Calculated properties

r²SCAN predicts that Ru at the coincidence interface of Ir(111) with Ti(0001) (most stable site, one solute atom per 1.02 nm², matched at 16:13 surface cells, rotated by 13.9°, Ti strained by 2.7% and 2.7%) (remark: an idealized interface, with no sites tried inside the Ti; the interface's composition is only metastable; a lower structure may exist) has a shortest Ru-Ir distance from the solute of 2.67 Å, a Bader charge of the Ru solute of 0.36 e, a Hirshfeld magnetic moment of the Ru solute of 0.00 μB and a Voronoi volume of the Ru solute of 14.0 Å³.